Computed values

As measured, InSb (F-43m) has a = 6.48 Å (300 K) and a density of 5.77 g/cm³ (300 K). Within DFT (PBE), indium monoantimonide-I is found to have a lattice constant a of 6.637 Å, a density of 5.374 g/cm³, a mean distance to the nearest neighbour of 2.874 Å and a mean distance from Sb to its 4 nearest neighbours of 2.874 Å.
InGaO₃ in R3c was studied in DFT (PBEsol), where its lattice constant a equals 5.267 Å, its lattice constant c equals 13.81 Å, its density equals 6.982 g/cm³, its mean distance to the nearest neighbour equals 1.980 Å and its shortest distance between two atoms equals 1.945 Å.
SnGeTe2 in Cm was studied in DFT (PBEsol), where its lattice constant a equals 7.499 Å, its lattice constant b equals 4.293 Å, its lattice constant c equals 7.469 Å, its density equals 6.536 g/cm³, its mean distance to the nearest neighbour equals 2.919 Å and its β of the conventional cell equals 109.3 °.
In experiments on Pb (Fm-3m), a = 4.95 Å (cF4, 298 K) and the density is 11.34 g/cm³ (cast). Within DFT (PBEsol), Pb in Fm-3m is found to have a lattice constant a of 4.947 Å, a density of 11.37 g/cm³, a mean distance to the nearest neighbour of 3.498 Å and a mean distance from Pb to its 12 nearest neighbours of 3.498 Å.
HfMoN₂ in P6̄m2 was studied in DFT (PBEsol), where its lattice constant a equals 2.978 Å, its lattice constant c equals 5.500 Å, its density equals 11.89 g/cm³, its mean distance to the nearest neighbour equals 2.181 Å and its shortest distance between two atoms equals 2.160 Å.
Experimentally, unstrained TlBiS2 (rhombohedral, R-3m) has a = 4.15 Å. TlBiS2 in R-3m (under +1.5% of biaxial strain in the (0001) plane) was studied in DFT (PBE), where its lattice constant a equals 4.219 Å and its lattice constant c equals 22.00 Å.
P substituting for O (site 3 of 4) in BaSrTi2O6 in Cm (16.7% P) was studied in DFT (PBEsol), where its lattice constant a equals 7.364 Å, its lattice constant b equals 8.594 Å, its lattice constant c equals 4.979 Å, its mean distance from the doped site to its 2 nearest neighbours equals 2.458 Å and its change in volume per atom equals 27.87 %.
Zn₆S₅Se in P4̄m2 was studied in DFT (PBEsol), where its lattice constant a equals 3.822 Å, its lattice constant c equals 16.19 Å, its density equals 4.434 g/cm³, its mean distance to the nearest neighbour equals 2.332 Å and its mean distance from S to its 4 nearest neighbours equals 2.325 Å.
Within DFT (PBE), vanadium replacing Ge (site 2 of 3) in ordered Ge₁.₅Si₁.₅N₄ in Cc (1 in 6) is found to have a lattice constant a of 8.096 Å, a lattice constant b of 14.03 Å, a lattice constant c of 5.845 Å, a mean distance from the doped site to its 4 nearest neighbours of 1.862 Å and a change in volume per atom of 0.561 %.
Al replacing Cd (next to 1 S and 3 Se) in Cd₄S₂SeTe in R3m (25% Al) was studied in DFT (PBEsol), where its lattice constant a equals 4.308 Å, its lattice constant c equals 40.42 Å, its mean distance from the doped site to its 4 nearest neighbours equals 2.489 Å and its change in volume per atom equals -2.784 %.
Ga₃AlAs₂Bi₂ in Cm was studied in DFT (PBE), where its lattice constant a equals 14.23 Å, its lattice constant b equals 4.317 Å, its lattice constant c equals 7.471 Å, its density equals 5.904 g/cm³, its mean distance to the nearest neighbour equals 2.572 Å and its β of the conventional cell equals 99.96 °.
Within DFT (r2SCAN), I replacing Te in Sn₄S₅Te₂Se in Cm (25% I) is found to have a lattice constant a of 13.28 Å, a lattice constant b of 7.671 Å, a lattice constant c of 7.865 Å, a mean distance from the doped site to its 4 nearest neighbours of 3.199 Å and a change in volume per atom of 0.533 %.